r2SCAN + harmonic transition-state theory gives near-interface oxygen vacancy in a-Al$_2$O$_3$/a-In$_3$GaZn$_2$O$_8$ (1.3 Å into the amorphous In3GaZn2O8 from interface 1, total charge +1, reaction: H in the O vacancy → the vacancy + H on a nearby anion) (remark: one path at one site in one model; only H's modes are counted; no tunnelling; not checked against measurements) a k$_H$/k$_D$ for the forward reaction at 125 °C of 1.7, a k$_H$/k$_D$ for the forward reaction at 400 °C of 1.5, a hydrogen/deuterium rate ratio of the back reaction at 125 °C of 3.5 and a hydrogen/deuterium rate ratio of the back reaction at 400 °C of 2.1. ωB97M-V//ωB97X-D3(BJ) predicts that OH⁻ formation via the gas-phase ion-pair process Si(OH) + e → OH⁻ + Si⁺ + e (remark: not checked against measurements) has a reaction threshold energy from thermochemistry at 0 K of 11.29 eV. hybrid DFT (HSE06) gives interstitial Cu in 4H-SiC (space group P63mc) (with the pure elements as reservoirs) (remark: a lower state may be missing; not checked against measurements) an E$_{form}$ (E$_F$ at midgap) of 4.75 eV, a ground-state defect charge for E$_F$ − E$_V$ = E$_g$/2 of 1 e and a formation energy E$_f$ of the defect with charge +1 for a Fermi level at the top of the valence band of 3.18 eV. transition-state theory with Eckart tunneling on CCSD(T)//ωB97X-D3(BJ) predicts that MoF$_6$ + AlH$_3$ → MoHF$_5$ + AlH$_2$F (gas-phase ligand exchange) (remark: not checked against measurements; overstated, as the saddle lies below the reactants; its basis overbinds saddles with such heavy atoms, so the barrier is probably too low) has a log₁₀[k$_∞$(100 °C)/(cm³ molec⁻¹ s⁻¹)] of -12.1, a log₁₀[k$_∞$(200 °C)/(cm³ molec⁻¹ s⁻¹)] of -12.1, a log₁₀[k$_∞$(300 °C)/(cm³ molec⁻¹ s⁻¹)] of -12.1 and a log₁₀[k$_∞$(400 °C)/(cm³ molec⁻¹ s⁻¹)] of -12.1. LAK on r2SCAN geometries predicts that an O atom (neighbours Zn at 1.95 Å (which has 4 O), Zn at 1.95 Å (4 O), Zn at 2.02 Å (4 O), In at 2.26 Å (6 O); 2.46 Å from the defect) at an O vacancy holding two H (charge +1; as two H on metals; the missing O was bonded to 2 In and 1 Ga; nearest metals Ga at 1.7 Å, In at 2.1 Å, Zn at 3.1 Å, In at 3.3 Å and Zn at 3.3 Å) in amorphous In-Ga-Zn oxide (In:Ga:Zn = 5:1:6) (remark: a learned potential made the glass; the structure isn't a minimum in HSE06; this form is never the stable one in HSE06) has a s-channel spin population in the atom's projector augmented-wave sphere of 0.005 electrons and a p component of the local spin magnetization in the PAW sphere of 0.102 electrons. HSE06-D3(BJ)//r2SCAN+rVV10 with a ωB97M-V cluster correction predicts that the etch step (*Si)2(*SiCl)SiCl + MeOH(g) → (*Si)2(*SiCl)Si(OCH3) + HCl(g) (MeOH replacing Cl) on silicon (100) surface in the 2×1 reconstruction with one chlorine atom at each end of every dimer (simulation box with 1.18 nm² in-plane area) (remark: not checked against measurements) has a ΔE$_{ads}$ prior to reaction (< 0 when bound) of -0.17 eV, a ΔE (separated reactants → separated products) of 0.07 eV, an energy of the adsorbed products relative to the separated reactants of 0.14 eV and a desorption energy of the gas-phase product of -0.07 eV. RPBE predicts that Ti3 cluster adsorbed on clean ZrN(100) (best structure from the search, no reaction with the substrate) (remark: the same calculation in r2SCAN+rVV10 missed its lab check) has a cluster binding energy per atom vs. separated adatoms on the surface (positive = bound) of 0.70 eV, a single-atom removal energy, referenced to an isolated adatom on the surface of 0.97 eV, an energy per atom relative to the bulk metal of 1.25 eV and a cohesive energy per atom of the adsorbed cluster, including its bonding to the surface, vs. free atoms (positive = bound) of 3.57 eV. rev-vdW-DF2 gives CH$_3$I(ads) → CH$_3$(ads) + I(ads) on the Mo(111) surface (remark: this method missed its lab check) a transition-state energy relative to the adsorbed reactant of 0.08 eV and an apparent activation barrier, referenced to the gas-phase reactant of -1.07 eV.